Formula	Case	Method	Remark	log10(reaction probability per collision from the gas) at 300 °C, site blocking by the layer ignored
reaction HI* → H* + I* on Ru(0001) precovered with 1.3 PhEt per nm²	1.59 nm² cell, PhEt: ethylbenzene	harmonic transition-state theory on rev-vdW-DF2	this method missed its lab check on clean surfaces' barriers; any barrier to entering the layer is left out	0.0